Simulation summary

Y2Sc5N7 (C2/m), (100) surface, 10.2 Å film | r2SCAN | ionization energy: 2.97 eV
Cd3Zn2Te4Se (Cm) | r2SCAN | formation enthalpy: -0.59 eV per atom
Pd3Au3Cu2 (Immm), (100) surface, 7.8 Å film | r2SCAN | mean density of states in a window of roughly ±0.2 eV centred on EF: 0.440 states/eV per atom
niobium oxydibromide (P-1), isolated sheet, 1 layer | r²SCAN+D3(BJ) | average electron effective mass: 0.65 mₑ
yttrium iridium germanide Y4Ir7Ge6 (Im-3m), neutral antisite Ir on the Y sublattice (Ir_Y), 34-atom cell, from the pure elements | PET-OMat-S (machine-learned potential) | formation energy E_f: 4.34 eV
magnesium scandium boride MgSc2B6 (P6/mmm) | r²SCAN+SOC | theoretical energy gap: 0.00 eV
YScCTe(11-20) surface (P63mc), 9.2 Å film | PET-OMAD-S (machine-learned potential) | surface energy σ: 1.17 J m⁻²
Sc4Au3Ge (R-3m) | r2SCAN (remark: doubtful: the average over energy may be far from the value at the Fermi level itself, and can even change the other way) | mean density of states in a window of roughly ±0.4 eV centred on EF: 0.680 states/eV per atom
3R-copper(I) aluminate, Rh-for-Al substitution (Rh_Al), 1 in 7 | PET-OMat-S+D3(BJ) (machine-learned potential) | substitution energy: 6.03 eV
LaY3In2, (110) film, about 9 Å thick ({10-10} on the underlying hexagonal axes) | PBEsol | lattice constant a: 6.662 Å | length of lattice vector b: 10.85 Å | average nearest-neighbour interatomic distance: 3.080 Å | thickness between the outermost atoms: 7.664 Å
hafnium silver germanide HfAgGe2 (P4/nmm), Sn-for-Ge substitution (Sn_Ge) (next to 4 Ge and 4 Hf), 1 in 16 | AM05 | mean density of states in a window of roughly ±0.4 eV centred on EF: 0.400 states/eV per atom
calcium copper sulfide CaCu2S2 (P-3m1), (11-20) face, 3.8 Å film | PBEsol | theoretical energy gap: 1.52 eV
ordered Sn0.5Ge0.5SSe (Cm), isolated sheet, 4 layers | PBEsol+D3(BJ) (remark: doubtful) | ionization energy: 5.49 eV
Hf5C4N(001) surface (I4/m), 9.2 Å film | r2SCAN | average nearest-neighbour interatomic distance: 2.250 Å | film thickness measured between the outermost atomic centers: 6.944 Å | shortest nearest-neighbor distance: 2.177 Å
lanthanum silver iridium germanide La2AgIr3Ge4 (C222), neutral antisite Ge on the Ir sublattice (Ge_Ir) (4-fold site), 30-atom cell | r2SCAN | average outward movement of the atoms coordinating the defect site: 0.164 Å | maximum atomic displacement in the host lattice: 0.166 Å
Ir-Ru compound Ir3Ru (Fmmm) | optB88-vdW | mean density of states in a window of roughly ±0.4 eV centred on EF: 0.943 states/eV per atom
Pb2SnSTe2 (P3m1), Br-for-Te substitution (Br_Te) (next to 6 Pb), 1 in 8 | r2SCAN (remark: doubtful: the cells may differ in a second way, such as a distortion that only some of them made, so their differences needn't come from the stated change) | c-axis length: 10.84 Å | lattice volume change on a per-atom basis: 0.212 %
Ta-Ir-Zn compound TaIrZn2 (F-43m) | r²SCAN+SOC (remark: doubtful: the gap is so narrow that the bands may be inverted) | harmonic average of the effective mass of holes over crystal directions: 0.645 mₑ
rutile tin(IV) oxide (P42/mnm), Ag-for-Sn substitution (Ag_Sn), 1 in 8 | r²SCANh | theoretical gap between the highest occupied and lowest unoccupied levels: 0.000 eV
cesium magnesium thallium chloride CsMgTlCl6 (P312) | HSE06 | theoretical maximum bandgap in the neighbourhood of the Fermi energy: 3.763 eV | theoretical gap between the highest occupied and lowest unoccupied levels: 3.763 eV
Hg-Sn-Bi compound HgSnBi2 (Fm-3m), (110) face, 10.8 Å film | HSE06 (remark: doubtful) | WF: 4.07 eV
Zr-Ru-Al compound ZrRuAl (Cmcm) | PET-MAD-S 1.6 (machine-learned potential) | formation enthalpy: -0.68 eV per atom
Ta-W-Mo compound TaW2Mo (P4mm), (110) face, 9.0 Å film | HSE06 | theoretical energy gap: 0.00 eV
Ru-Pt compound RuPt3 (P4/mmm), (110) face, 5.8 Å film | HSE06 (remark: doubtful: it includes the strain energy of another functional's geometry) | surface energy σ: 2.39 J m⁻²
chalcopyrite magnesium silicon diphosphide | B3LYP | theoretical energy gap: 2.76 eV; vs lab value: band gap 2.03 eV (chalcopyrite, 298 K, pseudodirect, E perpendicular to c, photoconductivity)
lutetium indium oxide LuInO3 (Pnma), (100) face, 11.4 Å film | r²SCAN+D4 | CBM depth below vacuum: 3.82 eV
KLaTi2O6 (Imm2), N substituting for O (site 2 of 3), 1 in 24 | PBEsol (remark: doubtful) | theoretical maximum bandgap in the neighbourhood of the Fermi energy: 1.080 eV
lanthanum carbide LaC8 (P6/mmm), (10-11) face, 9.5 Å film | MGGAC | WF: 1.72 eV
Sc-Pt-Zn-Ga compound Sc4PtZn2Ga (R-3m) | r2SCAN | lattice constant a: 4.689 Å | c-axis length: 22.93 Å
K4ZnSb2 (R-3m), (10-10) surface, 8.6 Å film | HSE06 | CBM depth below vacuum: 1.71 eV
KInSbH(11-20) surface (R3m), 13.6 Å film | MS-PBEl | CBM depth below vacuum: 2.60 eV
NaICl2(10-10) surface (P63/mmc), 11.4 Å film | HSE06 | theoretical energy gap: 2.59 eV